Simulation summary

| Crystal | System | Method | Remark | Total reaction energy per atom removed [eV] |
|---|---|---|---|---|
| clean α-Al₂O₃(0001) | reaction Al* + 3 HCl(g) + CH3CN(g) → Al vacancy holding 3 H + AlCl3(CH3CN)(g) at a top Al atom (originally bonded to 3 O), cell area 1.37 nm² | r2SCAN+rVV10 | not checked against measurements | -2.70 |
| ZnF₂(110) surface | reaction Zn* + 2 F* + DME(g) → Zn vacancy + ZnF2(DME)(g) (DME = 1,2-dimethoxyethane) at a top Zn atom (originally bonded to 5 F), cell area 1.65 nm² | RPBE//r2SCAN+rVV10 | not checked against measurements | 1.36 |